Simulation summary

With LAK + Boltzmann transport, we obtain for fcc Al(111) with a thin SiOCH capping layer generated by melt-quench (layer of 52 atoms per nm², mean of 2 samples, 111 Å² surface cell) (remark: the same calculation in r2SCAN missed its lab check; a learned potential made the layer) a complement of the specularity parameter, 1 - p (0 for specular scattering) of 0.872 and a thickness-normalized surface resistivity contribution, Δρ·t per surface, thick film of 8.43 μΩ cm nm. With LAK + Boltzmann transport, we obtain for CsCl-structured ScAl(110) with 1 O adatom/cell (128 Å² surface cell) (remark: the same calculation in r2SCAN missed its lab check on pure metals; the bare face reconstructs in this cell) a complement of the specularity parameter, 1 - p (0 for specular scattering) of 0.216, a one surface's contribution to (ρ − ρ_0)d in a thick film, averaged over all current directions of 8.32 μΩ cm nm, a one surface's contribution to (ρ − ρ_0)d in a thick film with current along [001] of 7.15 μΩ cm nm, a one surface's contribution to (ρ − ρ_0)d in a thick film with current along [1-10] of 9.47 μΩ cm nm, a diffuse-scattering cross-section of a single defect of 22.8 Å² and a ρt (defective) − ρt (clean), scaled to an areal defect density of 1 nm⁻² of 8.77 μΩ cm nm. Calculations on pristine Al-terminated (0001) surface of P-3m1 Pt2Al3 (cut with its top layer 0.97 Å above the next (Pt) layer, primitive surface cell) with PBEsol + Boltzmann transport (remark: the same calculation in r2SCAN missed its lab check on pure metals) yield a complement of the specularity parameter, 1 - p (0 for specular scattering) of 0.093, a thickness-normalized surface resistivity contribution, Δρ·t per surface, thick film of 1.96 μΩ cm nm, an unrelaxed 1 − p, with p the Fuchs specularity parameter (0 for specular reflection) of 0.087 and a fully diffuse value of one surface's contribution to (ρ − ρ_0)d in a thick film of 21.18 μΩ cm nm. With PBEsol + Boltzmann transport, we obtain for single O adsorbate per surface cell on the Si-terminated (111) surface of fluorite CoSi2 (cut with its top layer 0.77 Å above the next (Co) layer, 147 Å² surface cell) (remark: the same calculation in r2SCAN missed its lab check on pure metals) a complement of the specularity parameter, 1 - p (0 for specular scattering) of 0.616, a thickness-normalized surface resistivity contribution, Δρ·t per surface, thick film of 11.44 μΩ cm nm, a diffuse-scattering cross-section of a single defect of 41.3 Å² and a ρt (defective) − ρt (clean), scaled to an areal defect density of 1 nm⁻² of 7.68 μΩ cm nm. Calculations on atomically rough fcc Al(100) (Al adatoms on random lattice sites, θ = 0.5 ML) (mean of 2 samples, 128 Å² surface cell) with r2SCAN + Boltzmann transport (remark: this method missed its lab check) yield a complement of the specularity parameter, 1 - p (0 for specular scattering) of 0.657 and a thickness-normalized surface resistivity contribution, Δρ·t per surface, thick film of 7.43 μΩ cm nm. Calculations on Al-terminated C15 Al2Sc(111) with a flat, clean surface (cut with its top layer 1.64 Å above the next (Sc) layer, primitive surface cell) with LAK + Boltzmann transport (remark: the same calculation in r2SCAN missed its lab check on pure metals) yield a complement of the specularity parameter, 1 - p (0 for specular scattering) of 0.520, a thickness-normalized surface resistivity contribution, Δρ·t per surface, thick film of 13.73 μΩ cm nm, an unrelaxed 1 − p, with p the Fuchs specularity parameter (0 for specular reflection) of 0.517 and a fully diffuse value of one surface's contribution to (ρ − ρ_0)d in a thick film of 26.42 μΩ cm nm. With r2SCAN + Boltzmann transport, we obtain for IrAl(110) (CsCl structure) capped with a thin layer of melt-quenched Ru (layer of 32 atoms per nm², mean of 2 samples, 101 Å² surface cell) (remark: this method missed its lab check on pure metals; a learned potential made the layer; so thin a layer can crystallize, which makes the result depend on the cell; a wider cell would probably scatter more) a complement of the specularity parameter, 1 - p (0 for specular scattering) of 0.304, a one surface's contribution to (ρ − ρ_0)d in a thick film, averaged over all current directions of 13.20 μΩ cm nm, a one surface's contribution to (ρ − ρ_0)d in a thick film with current along [001] of 4.16 μΩ cm nm and a one surface's contribution to (ρ − ρ_0)d in a thick film with current along [1-10] of 21.98 μΩ cm nm. Calculations on Si-terminated C54 TiSi2(010) roughened by 0.5 monolayer of its own atoms on random lattice sites (mean of 2 samples, cut with its top layer 0.72 Å above the next (Ti) layer, 163 Å² surface cell, with a the shortest axis and c the longest) with r2SCAN + Boltzmann transport (remark: this method missed its lab check on pure metals; the bare face reconstructs in this cell) yield a complement of the specularity parameter, 1 - p (0 for specular scattering) of 0.804, a one surface's contribution to (ρ − ρ_0)d in a thick film, averaged over all current directions of 15.57 μΩ cm nm, a one surface's contribution to (ρ − ρ_0)d in a thick film with current along [100] of 14.75 μΩ cm nm and a one surface's contribution to (ρ − ρ_0)d in a thick film with current along [001] of 16.40 μΩ cm nm. With PBEsol + Boltzmann transport, we obtain for Si-terminated MnP-type NiSi(001) with one adsorbed Cl atom per cell (cut with its top layer 0.59 Å above the next (Ni) layer, 103 Å² surface cell) (remark: the same calculation in r2SCAN missed its lab check on pure metals; the bare face reconstructs in this cell) a complement of the specularity parameter, 1 - p (0 for specular scattering) of 0.444, a one surface's contribution to (ρ − ρ_0)d in a thick film, averaged over all current directions of 7.70 μΩ cm nm, a one surface's contribution to (ρ − ρ_0)d in a thick film with current along [010] of 9.05 μΩ cm nm, a one surface's contribution to (ρ − ρ_0)d in a thick film with current along [100] of 6.38 μΩ cm nm, a diffuse-scattering cross-section of a single defect of 2.3 Å² and a ρt (defective) − ρt (clean), scaled to an areal defect density of 1 nm⁻² of 0.41 μΩ cm nm. Calculations on Al-terminated C2/m CuAl(001) with one adsorbed Cl atom per cell (cut with its top layer 0.22 Å above the next (Al) layer, termination variant 1, 146 Å² surface cell, cell with β = 125°) with r2SCAN + Boltzmann transport (remark: this method missed its lab check on pure metals; the bare face reconstructs in this cell) yield a complement of the specularity parameter, 1 - p (0 for specular scattering) of 0.598, a one surface's contribution to (ρ − ρ_0)d in a thick film, averaged over all current directions of 14.03 μΩ cm nm, a one surface's contribution to (ρ − ρ_0)d in a thick film with current along [010] of 10.18 μΩ cm nm, a one surface's contribution to (ρ − ρ_0)d in a thick film with current along [100] of 17.86 μΩ cm nm, a diffuse-scattering cross-section of a single defect of 4.5 Å² and a ρt (defective) − ρt (clean), scaled to an areal defect density of 1 nm⁻² of 1.05 μΩ cm nm. Calculations on fcc Ir(111) with 3.9 O atoms per nm², deposited at random and annealed (mean of 2 samples, 102 Å² surface cell) with r2SCAN + Boltzmann transport (remark: this method missed its lab check) yield a complement of the specularity parameter, 1 - p (0 for specular scattering) of 0.917 and a thickness-normalized surface resistivity contribution, Δρ·t per surface, thick film of 5.38 μΩ cm nm. With PBEsol + Boltzmann transport, we obtain for CsCl-structured RhAl(110) with 1 C adatom/cell (100 Å² surface cell) (remark: the same calculation in r2SCAN missed its lab check on pure metals; a wider cell would probably scatter more) a complement of the specularity parameter, 1 - p (0 for specular scattering) of 0.464, a one surface's contribution to (ρ − ρ_0)d in a thick film, averaged over all current directions of 12.85 μΩ cm nm, a one surface's contribution to (ρ − ρ_0)d in a thick film with current along [001] of 14.80 μΩ cm nm, a one surface's contribution to (ρ − ρ_0)d in a thick film with current along [1-10] of 10.86 μΩ cm nm, a diffuse-scattering cross-section of a single defect of 36.3 Å² and a ρt (defective) − ρt (clean), scaled to an areal defect density of 1 nm⁻² of 10.07 μΩ cm nm. With r2SCAN + Boltzmann transport, we obtain for pristine Si-terminated (0001) surface of R-3m CaSi2 (cut with its top layer 0.95 Å above the next (Si) layer, primitive surface cell) (remark: this method missed its lab check on pure metals) a complement of the specularity parameter, 1 - p (0 for specular scattering) of 0.096, a thickness-normalized surface resistivity contribution, Δρ·t per surface, thick film of 3.24 μΩ cm nm, an unrelaxed 1 − p, with p the Fuchs specularity parameter (0 for specular reflection) of 0.096 and a fully diffuse value of one surface's contribution to (ρ − ρ_0)d in a thick film of 33.85 μΩ cm nm. With PBEsol + Boltzmann transport, we obtain for bcc Mo(100) with a flat, clean surface (159 Å² surface cell) (remark: the same calculation in r2SCAN missed its lab check; the bare face reconstructs in this cell) a complement of the specularity parameter, 1 - p (0 for specular scattering) of 0.619, a thickness-normalized surface resistivity contribution, Δρ·t per surface, thick film of 7.58 μΩ cm nm, an unrelaxed 1 − p, with p the Fuchs specularity parameter (0 for specular reflection) of 0.630 and a fully diffuse value of one surface's contribution to (ρ − ρ_0)d in a thick film of 12.25 μΩ cm nm. With r2SCAN + Boltzmann transport, we obtain for a (110)-oriented bcc W surface annealed after dosing with 4.4 Cl atoms per nm² at random positions (mean of 2 samples, 114 Å² surface cell) (remark: this method missed its lab check) a complement of the specularity parameter, 1 - p (0 for specular scattering) of 0.445, a one surface's contribution to (ρ − ρ_0)d in a thick film, averaged over all current directions of 6.47 μΩ cm nm, a one surface's contribution to (ρ − ρ_0)d in a thick film with current along [001] of 7.41 μΩ cm nm and a one surface's contribution to (ρ − ρ_0)d in a thick film with current along [1-10] of 5.53 μΩ cm nm. Calculations on F* on hcp Ru(10-10), one adsorbate per cell (cut with its top layer 0.78 Å above the next, 92 Å² surface cell) with LAK + Boltzmann transport (remark: the same calculation in r2SCAN missed its lab check) yield a complement of the specularity parameter, 1 - p (0 for specular scattering) of 0.605, a one surface's contribution to (ρ − ρ_0)d in a thick film, averaged over all current directions of 4.09 μΩ cm nm, a one surface's contribution to (ρ − ρ_0)d in a thick film with current along [1-210] of 4.96 μΩ cm nm, a one surface's contribution to (ρ − ρ_0)d in a thick film with current along [0001] of 3.22 μΩ cm nm, a diffuse-scattering cross-section of a single defect of 13.7 Å² and a ρt (defective) − ρt (clean), scaled to an areal defect density of 1 nm⁻² of 0.93 μΩ cm nm. Calculations on single O adsorbate per surface cell on the Si-terminated (111) surface of fluorite NiSi2 (cut with its top layer 0.78 Å above the next (Ni) layer, 151 Å² surface cell) with PBEsol + Boltzmann transport (remark: the same calculation in r2SCAN missed its lab check on pure metals) yield a complement of the specularity parameter, 1 - p (0 for specular scattering) of 0.524, a thickness-normalized surface resistivity contribution, Δρ·t per surface, thick film of 14.83 μΩ cm nm, a diffuse-scattering cross-section of a single defect of 3.9 Å² and a ρt (defective) − ρt (clean), scaled to an areal defect density of 1 nm⁻² of 1.10 μΩ cm nm. Calculations on Ti/Cu(110) (fcc) with one Ti adatom per cell (108 Å² surface cell) with PBEsol + Boltzmann transport (remark: the same calculation in r2SCAN missed its lab check; a lower electronic state was found but not used) yield a complement of the specularity parameter, 1 - p (0 for specular scattering) of 0.474, a one surface's contribution to (ρ − ρ_0)d in a thick film, averaged over all current directions of 6.22 μΩ cm nm, a one surface's contribution to (ρ − ρ_0)d in a thick film with current along [1-10] of 4.84 μΩ cm nm, a one surface's contribution to (ρ − ρ_0)d in a thick film with current along [001] of 7.60 μΩ cm nm, a diffuse-scattering cross-section of a single defect of 39.4 Å² and a ρt (defective) − ρt (clean), scaled to an areal defect density of 1 nm⁻² of 5.16 μΩ cm nm. Calculations on the Al termination of CsCl-type NiAl(100) with atomic H adsorbed at a coverage of one atom per cell (131 Å² surface cell) with r2SCAN + Boltzmann transport (remark: this method missed its lab check on pure metals) yield a complement of the specularity parameter, 1 - p (0 for specular scattering) of 0.050, a thickness-normalized surface resistivity contribution, Δρ·t per surface, thick film of 0.56 μΩ cm nm, a diffuse-scattering cross-section of a single defect of 3.6 Å² and a ρt (defective) − ρt (clean), scaled to an areal defect density of 1 nm⁻² of 0.40 μΩ cm nm. With LAK + Boltzmann transport, we obtain for Pd/Si-terminated Fe2P-type Pd2Si(10-10) with a flat, clean surface (primitive surface cell) (remark: the same calculation in r2SCAN missed its lab check on pure metals) a complement of the specularity parameter, 1 - p (0 for specular scattering) of 0.399, a one surface's contribution to (ρ − ρ_0)d in a thick film, averaged over all current directions of 12.07 μΩ cm nm, a one surface's contribution to (ρ − ρ_0)d in a thick film with current along [0001] of 5.30 μΩ cm nm, a one surface's contribution to (ρ − ρ_0)d in a thick film with current along [1-210] of 18.88 μΩ cm nm, an unrelaxed 1 − p, with p the Fuchs specularity parameter (0 for specular reflection) of 0.393 and a fully diffuse value of one surface's contribution to (ρ − ρ_0)d in a thick film of 30.28 μΩ cm nm. With PBEsol + Boltzmann transport, we obtain for L10 TiAl(111) roughened by 0.5 monolayer of its own atoms on random lattice sites (mean of 2 samples, 111 Å² surface cell) (remark: the same calculation in r2SCAN missed its lab check on pure metals; a lower electronic state was found but not used) a complement of the specularity parameter, 1 - p (0 for specular scattering) of 0.884, a one surface's contribution to (ρ − ρ_0)d in a thick film, averaged over all current directions of 15.70 μΩ cm nm, a one surface's contribution to (ρ − ρ_0)d in a thick film with current along [1-10] of 12.55 μΩ cm nm and a one surface's contribution to (ρ − ρ_0)d in a thick film with current along [11-2] of 18.86 μΩ cm nm. With PBEsol + Boltzmann transport, we obtain for D513 Ni2Al3(11-20) with 8.1 O atoms per nm², deposited at random and annealed (mean of 2 samples, 135 Å² surface cell) (remark: the same calculation in r2SCAN missed its lab check on pure metals) a complement of the specularity parameter, 1 - p (0 for specular scattering) of 0.810, a one surface's contribution to (ρ − ρ_0)d in a thick film, averaged over all current directions of 22.51 μΩ cm nm, a one surface's contribution to (ρ − ρ_0)d in a thick film with current along [0001] of 26.03 μΩ cm nm and a one surface's contribution to (ρ − ρ_0)d in a thick film with current along [1-100] of 18.98 μΩ cm nm. With r2SCAN + Boltzmann transport, we obtain for Al-terminated Cmmm Al2Ti(001) with a flat, clean surface (primitive surface cell, with the a axis shorter than b) (remark: this method missed its lab check on pure metals) a complement of the specularity parameter, 1 - p (0 for specular scattering) of 0.112, a one surface's contribution to (ρ − ρ_0)d in a thick film, averaged over all current directions of 2.97 μΩ cm nm, a one surface's contribution to (ρ − ρ_0)d in a thick film with current along [100] of 2.59 μΩ cm nm, a one surface's contribution to (ρ − ρ_0)d in a thick film with current along [010] of 3.35 μΩ cm nm, an unrelaxed 1 − p, with p the Fuchs specularity parameter (0 for specular reflection) of 0.097 and a fully diffuse value of one surface's contribution to (ρ − ρ_0)d in a thick film of 26.61 μΩ cm nm. With LAK + Boltzmann transport, we obtain for Pmmn Cu3Al(100) with 7.6 O atoms per nm², deposited at random and annealed (mean of 2 samples, 92 Å² surface cell, with the a axis shorter than b) (remark: the same calculation in r2SCAN missed its lab check on pure metals) a complement of the specularity parameter, 1 - p (0 for specular scattering) of 0.697, a one surface's contribution to (ρ − ρ_0)d in a thick film, averaged over all current directions of 12.31 μΩ cm nm, a one surface's contribution to (ρ − ρ_0)d in a thick film with current along [001] of 12.21 μΩ cm nm and a one surface's contribution to (ρ − ρ_0)d in a thick film with current along [010] of 12.42 μΩ cm nm. With LAK + Boltzmann transport, we obtain for bcc W(100) capped with a thin melt-quenched TaN layer (layer of 44 atoms per nm², mean of 2 samples, 161 Å² surface cell) (remark: the same calculation in r2SCAN missed its lab check; a learned potential made the layer; the bare face reconstructs in this cell) a complement of the specularity parameter, 1 - p (0 for specular scattering) of 0.730 and a thickness-normalized surface resistivity contribution, Δρ·t per surface, thick film of 16.75 μΩ cm nm. Calculations on bcc Mo(211) under a thin melt-quenched TiN layer (layer of 44 atoms per nm², mean of 2 samples, 146 Å² surface cell) with r2SCAN + Boltzmann transport (remark: this method missed its lab check; a learned potential made the layer; so thin a layer can crystallize, which makes the result depend on the cell) yield a complement of the specularity parameter, 1 - p (0 for specular scattering) of 0.746, a one surface's contribution to (ρ − ρ_0)d in a thick film, averaged over all current directions of 8.55 μΩ cm nm, a one surface's contribution to (ρ − ρ_0)d in a thick film with current along [1-1-1] of 7.61 μΩ cm nm and a one surface's contribution to (ρ − ρ_0)d in a thick film with current along [01-1] of 9.50 μΩ cm nm. With r2SCAN + Boltzmann transport, we obtain for N-covered fcc Rh(100), 7.8 N atoms nm⁻², random deposition followed by annealing (mean of 2 samples, 116 Å² surface cell) (remark: this method missed its lab check) a complement of the specularity parameter, 1 - p (0 for specular scattering) of 0.760 and a thickness-normalized surface resistivity contribution, Δρ·t per surface, thick film of 5.06 μΩ cm nm. Calculations on MnP-type NiSi(010) under a monolayer of hexagonal BN (114 Å² surface cell) with LAK + Boltzmann transport (remark: the same calculation in r2SCAN missed its lab check on pure metals) yield a complement of the specularity parameter, 1 - p (0 for specular scattering) of 0.399, a one surface's contribution to (ρ − ρ_0)d in a thick film, averaged over all current directions of 8.68 μΩ cm nm, a one surface's contribution to (ρ − ρ_0)d in a thick film with current along [100] of 4.95 μΩ cm nm and a one surface's contribution to (ρ − ρ_0)d in a thick film with current along [001] of 12.42 μΩ cm nm. With PBEsol + Boltzmann transport, we obtain for MnP-structured RhSi(010) with 1 O adatom/cell (142 Å² surface cell) (remark: the same calculation in r2SCAN missed its lab check on pure metals) a complement of the specularity parameter, 1 - p (0 for specular scattering) of 0.851, a one surface's contribution to (ρ − ρ_0)d in a thick film, averaged over all current directions of 163.10 μΩ cm nm, a one surface's contribution to (ρ − ρ_0)d in a thick film with current along [100] of 280.25 μΩ cm nm, a one surface's contribution to (ρ − ρ_0)d in a thick film with current along [001] of 46.02 μΩ cm nm, a diffuse-scattering cross-section of a single defect of 16.6 Å² and a ρt (defective) − ρt (clean), scaled to an areal defect density of 1 nm⁻² of 31.84 μΩ cm nm. With PBEsol + spin-orbit coupling + Boltzmann transport, we obtain for I4/mmm Pt2Si(112) with one adsorbed O atom per cell (137 Å² surface cell) (remark: the same calculation in r2SCAN missed its lab check on pure metals) a complement of the specularity parameter, 1 - p (0 for specular scattering) of 0.833, a one surface's contribution to (ρ − ρ_0)d in a thick film, averaged over all current directions of 25.93 μΩ cm nm, a one surface's contribution to (ρ − ρ_0)d in a thick film with current along [11-1] of 21.63 μΩ cm nm, a one surface's contribution to (ρ − ρ_0)d in a thick film with current along [1-10] of 30.24 μΩ cm nm, a diffuse-scattering cross-section of a single defect of 2.7 Å² and a ρt (defective) − ρt (clean), scaled to an areal defect density of 1 nm⁻² of 0.83 μΩ cm nm. With r2SCAN + Boltzmann transport, we obtain for atomically smooth, adsorbate-free Zr-terminated ZrSi(010) with the CrB structure (cut with its top layer 0.67 Å above the next (Si) layer, primitive surface cell) (remark: this method missed its lab check on pure metals) a complement of the specularity parameter, 1 - p (0 for specular scattering) of 0.055, a one surface's contribution to (ρ − ρ_0)d in a thick film, averaged over all current directions of 1.92 μΩ cm nm, a one surface's contribution to (ρ − ρ_0)d in a thick film with current along [001] of 2.64 μΩ cm nm, a one surface's contribution to (ρ − ρ_0)d in a thick film with current along [100] of 1.21 μΩ cm nm, an unrelaxed 1 − p, with p the Fuchs specularity parameter (0 for specular reflection) of 0.063 and a fully diffuse value of one surface's contribution to (ρ − ρ_0)d in a thick film of 35.14 μΩ cm nm. Calculations on the Al-terminated θ-CuAl2(001) surface with one H adatom per supercell (144 Å² surface cell) with r2SCAN + Boltzmann transport (remark: this method missed its lab check on pure metals) yield a complement of the specularity parameter, 1 - p (0 for specular scattering) of 0.224, a thickness-normalized surface resistivity contribution, Δρ·t per surface, thick film of 4.45 μΩ cm nm, a diffuse-scattering cross-section of a single defect of 6.3 Å² and a ρt (defective) − ρt (clean), scaled to an areal defect density of 1 nm⁻² of 1.25 μΩ cm nm.